We ran ωB97X-D3(BJ) on gaseous LaCl3(NCMe) (name: (acetonitrile)trichlorolanthanum) and found that its La-Cl distance (center to ligand) is 2.614 Å, its La-N distance is 2.618 Å, its smallest Cl-La-Cl angle is 117 degrees, its largest Cl-La-Cl angle is 118 degrees, its smallest Cl-La-N angle is 98 degrees and its largest Cl-La-N angle is 101 degrees.
We ran ωB97X-D3(BJ) on gaseous LaCl3(SMe2) (name: trichloro(dimethyl sulfide)lanthanum) and found that its La-Cl distance (center to ligand) is 2.619 Å, its La-S distance is 2.898 Å, its smallest Cl-La-Cl angle is 118 degrees, its largest Cl-La-Cl angle is 124 degrees, its smallest Cl-La-S angle is 88 degrees and its largest Cl-La-S angle is 90 degrees.
When gaseous LaCl2(NEtMe)⁺ (doublet, cation of: dichloro(ethylmethylamido)lanthanum) is calculated with ωB97X-D3(BJ), the La-Cl distance (center to ligand) is 2.538 Å, the La-N distance is 2.516 Å, the Cl-La-Cl angle is 114 degrees, the smallest Cl-La-N angle is 92 degrees and the largest Cl-La-N angle is 93 degrees.